When a neutral Lu-on-Rh antisite in C15 LuRh2 (Fd-3m) (24-atom cell, Lu-rich) is calculated with r2SCAN meta-GGA, the energy of formation is 0.15 eV.
When the neutral B vacancy in tetragonal Ir2BaB2 (I4/mmm, #139) (25-atom cell, μi = μi(pure element)) is calculated with DFT (PBEsol), the energy of formation is 2.08 eV.
When the (110) surface plane of orthorhombic Pd3Se (Cmcm, #63) (4.5 Å slab) is calculated with DFT (PBEsol), the WF is 4.66 eV.
We ran v2-sregTM on a neutral Mn-on-Al antisite defect (site 1 of 3) in hexagonal Al5Mn (P6_322, #182) (36-atom supercell) and found that its average DOS within approximately ±0.4 eV of the Fermi level is 0.409 states/eV per atom, its spin polarization P close to the Fermi level is 6.72 %, its total spin moment ms of the cell is 8.677 μ_B and its maximum spin magnetic moment on a single atom is 2.741 μ_B.